Computed values

formula	space group	system	theory	remark	result
monoclinic W2Sn2S7Se	Cm, No. 8	neutral S vacancy (site 5 of 5), 36-atom host supercell	HSE06	-	density of states N(E) averaged over approximately E_F ± 0.4 eV 0.184 states/eV per atom
AgCu2SbTe4	I-42m	Bi substituting for Te, 1 in 20	optB88-vdW	-	density of states N(E) averaged over approximately E_F ± 0.4 eV 0.383 states/eV per atom
D03 Fe3Ga	-	substitutional Si impurity at the Fe site (next to 8 Fe), x_Si = 8.33%	AM05	-	density of states N(E) averaged over approximately E_F ± 0.4 eV 1.073 states/eV per atom; spin polarization ratio near the Fermi energy -20.34 %; total magnetic moment per cell 18.49 μB; largest local spin magnetic moment μ_spin 2.485 μB
hexagonal Ba2SrAg6	P6/mmm, No. 191	-	r2SCAN	-	density of states N(E) averaged over approximately E_F ± 0.4 eV 0.393 states/eV per atom
cubic Ti4As3	I-43d, No. 220	substitutional Sc impurity at the Ti site, sublattice concentration 1/16	HSE06	-	density of states N(E) averaged over approximately E_F ± 0.4 eV 0.540 states/eV per atom
lautite (CuAsS)	Pnma	N substituting for S, 1 in 8	PBEsol	-	density of states N(E) averaged over approximately E_F ± 0.4 eV 0.185 states/eV per atom
cubic Cu3BiO4	Pm-3n, No. 223	neutral Bi vacancy, 32-atom host supercell	HISS	-	density of states N(E) averaged over approximately E_F ± 0.4 eV 0.358 states/eV per atom
2H-niobium disulfide	P63/mmc, No. 194	-	mBEEF	-	density of states N(E) averaged over approximately E_F ± 0.4 eV 0.695 states/eV per atom
Ba8RhPtAg2	P2/m	neutral Ag vacancy, 24-atom cell	vdW-DF-C09	-	density of states N(E) averaged over approximately E_F ± 0.4 eV 0.565 states/eV per atom
trigonal Ti6N2O	P-31m, No. 162	-	LDA+U	-	density of states N(E) averaged over approximately E_F ± 0.4 eV 0.689 states/eV per atom
SrPdSb	P63/mmc	neutral Sr-on-Sb antisite, 24-atom cell	r2SCAN	doubtful	density of states N(E) averaged over approximately E_F ± 0.4 eV 0.390 states/eV per atom
Ti2Pt2Se7Te	Pm	neutral Se vacancy (site 6 of 7), 24-atom cell	optB88-vdW	-	density of states N(E) averaged over approximately E_F ± 0.4 eV 0.460 states/eV per atom
hexagonal Mg2Ga	P63/mmc, No. 194	substitutional In impurity at the Mg site, sublattice concentration 1/36	r2SCAN	-	density of states N(E) averaged over approximately E_F ± 0.4 eV 0.348 states/eV per atom
cubic ZrNbW4	F-43m, No. 216	neutral Nb-on-W antisite defect, 24-atom host supercell	MS-PBEl	-	density of states N(E) averaged over approximately E_F ± 0.4 eV 0.524 states/eV per atom
cubic Co2FeGe	Pm-3m, No. 221	-	LDA	-	density of states N(E) averaged over approximately E_F ± 0.4 eV 1.079 states/eV per atom; largest local spin magnetic moment μ_spin 2.778 μB
monoclinic Ag4Ga3	Cm, No. 8	-	BEEF-vdW	-	density of states N(E) averaged over approximately E_F ± 0.4 eV 0.298 states/eV per atom
cubic WFe4Al	F-43m, No. 216	substitutional Sn impurity at the Al site, sublattice concentration 1/4	rSCAN	-	density of states N(E) averaged over approximately E_F ± 0.4 eV 0.620 states/eV per atom; spin polarization ratio near the Fermi energy 18.11 %; total magnetic moment per cell 34.25 μB; largest local spin magnetic moment μ_spin 2.445 μB
LaRu2Zn2C	P4/mmm	-	r2SCAN	-	density of states N(E) averaged over approximately E_F ± 0.4 eV 0.450 states/eV per atom
γ-MoC	P-6m2	Ge substituting for Mo, 1 in 18	rVV10	-	density of states N(E) averaged over approximately E_F ± 0.4 eV 0.301 states/eV per atom
tetragonal YAgIn5	P4/mmm, No. 123	-	r2SCAN+rVV10	-	density of states N(E) averaged over approximately E_F ± 0.4 eV 0.392 states/eV per atom
hexagonal CrFeAs	P-62m, No. 189	substitutional Nb impurity at the Cr site, sublattice concentration 1/9	optPBE-vdW	not the ground state	density of states N(E) averaged over approximately E_F ± 0.4 eV 1.000 states/eV per atom; spin polarization ratio near the Fermi energy 18.77 %; total magnetic moment per cell 14.13 μB; largest local spin magnetic moment μ_spin 2.040 μB
cubic HfTiNi4	F-43m, No. 216	-	HSE06	-	density of states N(E) averaged over approximately E_F ± 0.4 eV 0.614 states/eV per atom
monoclinic Ca2Pt2In	C2/c, No. 15	-	LDA	-	density of states N(E) averaged over approximately E_F ± 0.4 eV 0.393 states/eV per atom
Rh2PdSn	I4/mmm	neutral Pd vacancy, 32-atom cell	r2SCAN	-	density of states N(E) averaged over approximately E_F ± 0.4 eV 1.016 states/eV per atom
orthorhombic Pt2AgGa	Fmmm, No. 69	-	SG4	-	density of states N(E) averaged over approximately E_F ± 0.4 eV 0.273 states/eV per atom
orthorhombic Ta4TiPt3	Cmmm, No. 65	-	r2SCAN	-	density of states N(E) averaged over approximately E_F ± 0.4 eV 0.717 states/eV per atom; ΔH_mix relative to Ta5Pt3 (Cmmm) and Ti5Pt3 (Cmmm) 0.576 meV per atom
Pd3Pt3Ge8	P2/m	-	SG4	-	density of states N(E) averaged over approximately E_F ± 0.4 eV 0.341 states/eV per atom
tetragonal VSi2 (vanadium disilicide)	I4/mmm, No. 139	neutral vanadium-on-Si antisite defect, 27-atom host supercell	optB88-vdW	-	density of states N(E) averaged over approximately E_F ± 0.4 eV 0.498 states/eV per atom
monoclinic LaPtGe2	P21/m, No. 11	neutral La vacancy, 32-atom host supercell	r2SCAN	-	density of states N(E) averaged over approximately E_F ± 0.4 eV 0.409 states/eV per atom
orthorhombic Hf2NiSi3	Fmmm, No. 69	neutral Ni vacancy, 36-atom host supercell	PBEsol	-	density of states N(E) averaged over approximately E_F ± 0.4 eV 0.274 states/eV per atom
Al5N4As	Cm	C substituting for N (site 1 of 2), 1 in 12	BLYP	-	density of states N(E) averaged over approximately E_F ± 0.4 eV 0.043 states/eV per atom
HfTaV2Ge2	P4mm	Ti substituting for Hf, 1 in 4	LDA	-	density of states N(E) averaged over approximately E_F ± 0.4 eV 0.518 states/eV per atom